Calculated properties

compound; symmetry; case; method; result
InGa₃AsSb₃; Cm; under an applied pressure of 1.5 GPa; r²SCAN; "longest Ga bond length in the first coordination shell 2.930 Å; ΔV/V -2.561 %"
ScIrGa₂ intermetallic; Cmcm; -; r²SCAN; longest Ga bond length in the first coordination shell 3.234 Å
GaAl₃N₄ (gallium aluminum nitride); Cm; biaxially strained by -1% in the (001) plane; r²SCAN; "longest Ga bond length in the first coordination shell 1.946 Å; (001) out-of-plane strain 0.672 %"
BiGaO3; Cm; -1% biaxial strain in the (001) plane; HSE06; "longest Ga bond length in the first coordination shell 1.979 Å; (001) out-of-plane strain 0.682 %"
In2Ga2Se3Te; Cm; -1% biaxial strain in the (100) plane; r²SCAN+D3(BJ); "longest Ga bond length in the first coordination shell 2.640 Å; (100) out-of-plane strain 0.665 %"
Ga₄AlP₄As; Imm2; biaxially strained by +0.8% in the (010) plane; r²SCAN; "longest Ga bond length in the first coordination shell 2.439 Å; (010) out-of-plane strain -0.405 %"
AlInGaBAs₄; Pm; under an applied pressure of 1.5 GPa; HSE06; "longest Ga bond length in the first coordination shell 2.515 Å; ΔV/V -1.843 %"
In3GaP2Sb2; C2; +1% biaxial strain in the (100) plane; r²SCAN; "longest Ga bond length in the first coordination shell 2.670 Å; (100) out-of-plane strain -1.048 %"